Within DFT (r2SCAN), tetragonal In<sub>5</sub>Pd [P4/mmm] (uniaxial strain ∥ [110]: +1.5%, transverse dimensions constant) is found to have a density of states within about 0.2 eV of the Fermi energy of 0.367 states/eV per atom, an energy relative to the unstrained structure of 1.332 meV per atom and a stress along the uniaxial loading direction (positive for tension) of 1.080 GPa.